DFT results

| crystal | symmetry | system | functional | remark | result | experiment |
|---|---|---|---|---|---|---|
| spinel Sn3N4 | Fd-3m | - | LDA | - | mean electron mass 0.10 m_e | - |
| MgHgZn6SeSTe6 | Cm | - | N12 | - | energy of formation -0.46 eV/atom | - |
| wurtzite GaAs | - | Ni substitutional on Ga, 1 of 18 replaced | HSE06 | doubtful: the moment doesn't fit the electron count, so bands are partly filled on this k-mesh | calculated widest gap near the Fermi level 0.442 eV; calculated gap between filled and empty levels 0.000 eV; net spin moment of the cell 2.25 μB; largest spin moment on one atom 1.284 μB | undoped GaAs (F-43m): band gap = 1.42 eV (300 K) |
| hexagonal CoCuSn2 | P-6m2 | neutral Co-site vacancy, cell size N_atoms = 32 | r2SCAN+rVV10 | - | density of states within about 0.4 eV of the Fermi level 0.622 states/eV per atom | - |
| tetragonal Ba2Au3Ga4Ge | P-4m2 | neutral Ge-on-Au antisite defect (4-fold site), supercell size: 30 atoms, reference: pure elements | r²SCAN | - | defect formation energy 0.29 eV | - |
| In2AlN2P | Imm2 | (010) surface, 5.0 Å film | HSE06 | doubtful | work function 3.98 eV | - |
| hexagonal LaPt3Cu2 | P6/mmm | neutral La-on-Cu antisite defect, supercell size: 36 atoms, reference: pure elements | PBEsol | doubtful | defect formation energy 0.76 eV | - |
| monoclinic Na2HgF4(010) surface | C2/m | 5.1 Å thin film | PBEsol | - | ionization energy 5.56 eV | - |
| monoclinic Ti2PdSi2 | C2/m | As substitutional on Si (next to 3 Pd, 1 Si and 5 Ti), 1 of 12 replaced | WC | - | density of states within about 0.4 eV of the Fermi level 0.621 states/eV per atom | - |
| monoclinic IrNiSe4 | C2/m | - | rVV10 | - | volume 20.2 Å³/atom | - |
| La3NiSn | P63/mmc | (10-10) surface, 6.4 Å film | r2SCAN+rVV10 | - | work function 3.16 eV | - |
| fluorite-type PtIn2 | - | Ta substitutional on Pt, 1 of 8 replaced | r²SCAN | - | substitution energy 4.16 eV | - |